First-principles data

An O atom (bonded to 1 In and 3 Zn; 3.38 Å from the defect) at an O vacancy holding one H (charge +1; as H on metal; the missing O was bonded to 4 Zn; nearest metals Zn at 1.9 Å, Zn at 1.9 Å, Zn at 2.4 Å, Zn at 3.1 Å and Zn at 3.2 Å) in non-crystalline In-Zn oxide of metal composition In:Zn = 1:2 was studied in HSE06 on r²SCAN geometries (remark: such values missed their lab check; a learned potential made the glass), where its electric quadrupole coupling constant C_Q of the O-17 nucleus equals -3.64 MHz. An O atom (bonded to 3 In and 1 Ga at 1.89 to 2.33 Å) in non-crystalline In-Ga oxide of metal composition In:Ga = 1:5 (defect-free, quenched sample 7) was studied in HSE06 on r²SCAN geometries (remark: such values missed their lab check; a learned potential made the glass), where its electric quadrupole coupling constant C_Q of the O-17 nucleus equals -2.20 MHz. Within HSE06 on r²SCAN geometries, an O atom (bonded to 2 In and 2 Zn; 2.62 Å from the defect) at an O vacancy with one H 3.0 Å away (charge -1; as H on metal; the missing O was bonded to 1 In and 3 Zn; the metals nearest to the vacant site are Zn at 1.4 Å, Zn at 1.5 Å, In at 2.1 Å, Zn at 2.5 Å and Zn at 3.2 Å) in non-crystalline In-Zn oxide of metal composition In:Zn = 1:3 (remark: such values missed their lab check; a learned potential made the glass; it may ionize in a larger cell; metals trap two of the electrons, and in HSE06 such forms are almost never as stable as charge +1) is found to have an electric quadrupole coupling constant C_Q of the O-17 nucleus of 3.94 MHz. Within r2SCAN, an O atom (bonded to 1 Ga and 2 Zn at 1.80 to 1.94 Å) in amorphous indium gallium zinc oxide with an atomic ratio of In:Ga:Zn = 1:3:6 (defect-free, quenched sample 7) (remark: such values missed their lab check; a learned potential made the glass) is found to have an electric quadrupole coupling constant C_Q of the O-17 nucleus of 5.05 MHz and an EFG asymmetry parameter η of 0.44. Within LAK on r²SCAN geometries, an O atom (bonded to 1 Ga and 3 Zn; 3.09 Å from the defect) at interstitial H (charge +1; as a hydroxyl; nearest metals Ga at 2.3 Å, Ga at 2.4 Å, Ga at 2.6 Å, Ga at 3.3 Å and Ga at 3.3 Å) in amorphous Ga-Zn oxide (Ga:Zn = 2:1) (remark: such values missed their lab check; a learned potential made the glass) is found to have an electric quadrupole coupling constant C_Q of the O-17 nucleus of -3.50 MHz. Within HSE06 on r²SCAN geometries, an O atom (bonded to 2 Ga and 1 Zn at 1.83 to 1.90 Å) in non-crystalline Ga-Zn oxide of metal composition Ga:Zn = 1:1 (defect-free, quenched sample 4) (remark: such values missed their lab check; a learned potential made the glass) is found to have an electric quadrupole coupling constant C_Q of the O-17 nucleus of 5.23 MHz. Within HSE06 on r²SCAN geometries, an O atom (of a hydroxyl; neighbours Ga at 1.90 Å (which has 4 O), In at 2.25 Å (6 O), Zn at 2.25 Å (5 O); H at 0.970 Å; 0.97 Å from the defect) at an O vacancy holding two H (charge +2; as one H on metal and a hydroxyl; the missing O was bonded to 1 In, 2 Ga and 1 Zn; nearest metals Ga at 1.8 Å, Ga at 2.3 Å, In at 2.4 Å, Zn at 2.8 Å and Ga at 3.4 Å) in amorphous In-Ga-Zn oxide (In:Ga:Zn = 2:3:1) (remark: such values missed their lab check; a learned potential made the glass) is found to have an electric quadrupole coupling constant C_Q of the O-17 nucleus of -6.38 MHz and an EFG asymmetry parameter η of 0.29. Within r2SCAN, an O atom (bonded to 3 In and 1 Ga; 3.93 Å from the defect) at an O vacancy holding two H (charge 0; as two H on metals; the missing O was bonded to 3 In and 1 Ga; nearest metals In at 2.1 Å, Ga at 2.2 Å, In at 2.3 Å, In at 2.4 Å and In at 3.3 Å) in amorphous In-Ga oxide (In:Ga = 3:1) (remark: such values missed their lab check; a learned potential made the glass) is found to have an electric quadrupole coupling constant C_Q of the O-17 nucleus of -3.43 MHz and an EFG asymmetry parameter η of 0.41. An O atom (bonded to 4 In; 3.89 Å from the defect) at an O vacancy holding two H (charge +2; as one H on metal and a hydroxyl; the missing O was bonded to 2 In and 2 Zn; nearest metals Zn at 2.2 Å, In at 2.2 Å, Zn at 2.3 Å, In at 2.6 Å and In at 2.9 Å) in non-crystalline In-Zn oxide of metal composition In:Zn = 2:1 was studied in r2SCAN (remark: such values missed their lab check; a learned potential made the glass; includes a lasting rearrangement of the glass; the sign means little, as η is near 1), where its electric quadrupole coupling constant C_Q of the O-17 nucleus equals 1.15 MHz and its EFG asymmetry parameter η equals 0.96. An O atom (bonded to 3 Ga at 1.82 to 1.99 Å) in non-crystalline Ga-Zn oxide of metal composition Ga:Zn = 5:1 (defect-free, quenched sample 4) was studied in r2SCAN (remark: such values missed their lab check; a learned potential made the glass), where its electric quadrupole coupling constant C_Q of the O-17 nucleus equals 4.88 MHz and its EFG asymmetry parameter η equals 0.47. Within LAK on r²SCAN geometries, an O atom (bonded to 3 Zn; 2.91 Å from the defect) at an O vacancy holding one H (charge -1; as H on metal; the missing O was bonded to 4 Zn; nearest metals Zn at 1.6 Å, Zn at 1.8 Å, Zn at 1.8 Å, Zn at 2.5 Å and Zn at 3.4 Å) in non-crystalline Ga-Zn oxide of metal composition Ga:Zn = 1:5 (remark: such values missed their lab check; a learned potential made the glass; metals trap two of the electrons, and in HSE06 such forms are almost never as stable as charge +1) is found to have an electric quadrupole coupling constant C_Q of the O-17 nucleus of 4.21 MHz. Within r2SCAN, an O atom (bonded to 2 Ga and 1 Zn; 3.50 Å from the defect) at an O vacancy holding two H (charge 0; as two H on metals; the missing O was bonded to 3 In and 1 Ga; nearest metals Ga at 1.9 Å, In at 2.3 Å, In at 2.4 Å, In at 2.8 Å and Zn at 3.3 Å) in amorphous InGaZnO4 of low density (5.53 g/cm³) (remark: such values missed their lab check; a learned potential made the glass; includes a lasting rearrangement of the glass) is found to have an electric quadrupole coupling constant C_Q of the O-17 nucleus of 4.87 MHz and an EFG asymmetry parameter η of 0.44.